First-principles data

CaCo2Ge2 (Fmmm) / r²SCAN / computed energy band gap: 0.0 eV